Simulation summary

crystal, theory, remark, result
Pbcn MgNb2O6(100) on Pca21 HfO2(210), r2SCAN+rVV10 with HSE06 band edges, -, ΔEv (MgNb2O6 relative to HfO2) -0.49 eV; ΔEc (MgNb2O6 relative to HfO2) -1.35 eV
"cubic CdSe (110)/tetragonal AlInAs2 (112) [zincblende (110)] heterojunction, coincidence cell 2", r2SCAN+rVV10 with dielectric-dependent hybrid r2SCAN band edges, not checked against measurements, ΔEv (CdSe relative to AlInAs2) -0.94 eV; ΔEc (CdSe relative to AlInAs2) -0.77 eV
tetragonal CdZnTe2 (100) [zincblende (110)]/cubic CdTe (110) heterojunction, r2SCAN+rVV10 with HSE06 band edges, not checked against measurements, ΔEv (CdZnTe2 relative to CdTe) 0.08 eV; ΔEc (CdZnTe2 relative to CdTe) 0.32 eV
cubic SiGe (110)/cubic AlAs (110) heterojunction, r2SCAN+rVV10 with HSE06 band edges, not checked against measurements, ΔEv (SiGe relative to AlAs) 0.95 eV; ΔEc (SiGe relative to AlAs) -0.02 eV
"tetragonal ZnSiAs2 (100)/tetragonal InGaP2 (001) [zincblende (100)] heterojunction, coincidence cell 4", HSE06 hybrid DFT, not checked against measurements, ΔEv (ZnSiAs2 relative to InGaP2) 0.24 eV; ΔEc (ZnSiAs2 relative to InGaP2) 0.14 eV
rhombohedral CuAlO2 (01-12)/half-Heusler LiAlSi (110) heterojunction, r2SCAN+rVV10 with HSE06 band edges, -, ΔEv (CuAlO2 relative to LiAlSi) -1.97 eV; ΔEc (CuAlO2 relative to LiAlSi) 1.07 eV
cubic BN (110)/cubic CdTe (110) heterojunction, r2SCAN+rVV10 with HSE06 band edges, -, ΔEv (BN relative to CdTe) -2.11 eV; ΔEc (BN relative to CdTe) 2.39 eV
InSe (0001) [P6_3/mmc]/orthorhombic SiS2 (100) heterojunction, r2SCAN+rVV10 with HSE06 band edges, -, ΔEv (InSe relative to SiS2) 1.22 eV; ΔEc (InSe relative to SiS2) -1.53 eV